Computed values

Compound	Symmetry	Case	Method	Remark	Result
wurtzite-structure GaN alloyed with Sc at 50% cation-site occupancy, Sc atoms filling entire columns along c	-	relaxed lattice, Ga24Sc24N48 simulation cell	LDA	-	a lattice parameter 3.348 Å; cell length c 5.058 Å
perovskite BaTiO3 with 7 Ca for Ba in 8 formula units	-	one quasi-random cell, stress-free, space group Pm, pseudocubic axes a ≤ b ≤ c	LDA	the same calculation in PBEsol on the r2SCAN+rVV10 structure missed its lab check	ε_∞,aa 6.12; ε_∞ (E ∥ b) 5.81; optical dielectric constant along the c axis 5.87
gas-phase dissociative ionization e⁻ + InH2(SiMe3) → InH2 + SiMe3⁺ + 2 e⁻	-	-	PBE0-D3(BJ)//ωB97X-D3(BJ)	not checked against measurements	thermodynamic energy threshold E_thr at 0 K 8.82 eV
isolated system of one neutral cesium atom and one neutral iridium atom	-	lowest electronic state found, classical scattering, repulsive part of the potential, Cs projectile on a stationary Ir target, lab-frame energy	scalar-relativistic r²SCAN	not checked against measurements	S_n(E = 169 eV) 462 eV Å²; S_n(E = 507 eV) 936 eV Å²; S_n(E = 1691 eV) 1840 eV Å²; S_n(E = 5074 eV) 3090 eV Å²
A-La2O3	-	point defect N_O, Wyckoff 1a site, coordinated by 6 La and 6 O, mean neighbour distance 2.94 Å	G₀W₀@r²SCAN + r²SCAN relaxation energies	r2SCAN misplaces the host's 4f levels; the host's gap may be too narrow; not converged with the cell's size; not checked against measurements	acceptor ionization energy (0/-1) 2.35 eV
Co(acac)3 adsorbed on Al/Co-terminated CoAl(110)	-	acac: acetylacetonate	RPBE//rev-vdW-DF2	the same calculation in rev-vdW-DF2 missed its lab check	binding energy to the surface (negative if bound) 1.40 eV; formation energy relative to Co(s), CH4(g), H2O(g) and H2(g) 20.55 eV
Mo3Al8	C2/m, no. 12	point defect V_Al, Wyckoff 4i Al site, nearest atom Al at 2.65 Å, cell angle β = 101°	RPBE + defect scattering theory	not checked against measurements; only the initial slope, as a whole at.% may add far less; may not be converged with the cell's size	direction-averaged residual resistivity per atomic percent in the dilute limit 3900 μΩ cm per at.%
the gas-phase dissociative ionization e⁻ + AsH2(SH) → AsH(SH)⁺ + H + 2 e⁻	-	-	PBE0-D3(BJ)//ωB97X-D3(BJ)	not checked against measurements	thermodynamic energy threshold E_thr at 0 K 10.88 eV
Ta	Im-3m, no. 229	Sn_Ta at the 1/2⟨111⟩ screw dislocation, b = 1/2⟨111⟩, line direction ⟨111⟩, defect spacing of 8.5 Å along the line	RPBE on PBEsol geometries	the same calculation in r2SCAN missed its lab check	E_b to the dislocation, positive if attractive 0.14 eV
Ru-doped Rh Σ5 (210)[001] symmetric tilt grain boundary (fcc)	-	X_Rh substitutional at the GB, distance to GB plane 3.7 Å, one X atom per 0.81 nm²	r²SCAN	this method missed its lab check	solute binding energy relative to a substitutional site in bulk Rh, negative if bound 0.03 eV
the reaction (CH3)3CNH* → (CH3)3CN* + H* on Mo(111)	-	-	r²SCAN+rVV10//rev-vdW-DF2	the same calculation in rev-vdW-DF2 missed its lab check	activation energy from the adsorbed reactant 1.06 eV
the first intermediate in the aqueous cleavage of the Si-N bond of Si(NH2)3-NHSiF3 (a cluster model of silicon nitride) by acid hydrolysis with H3O⁺	-	3 further explicit waters, etchant at 1 mol/L, associative path; at this point: adduct	ωB97M-V/SMD//B3LYP-D4	-	Si–N(leaving group) Wiberg bond index 0.68; intrinsic atomic orbital (IAO) charge on the Si center 1.73 e; leaving-nitrogen IAO charge -1.21 e; Si-O WBO (newly formed bond) 0.41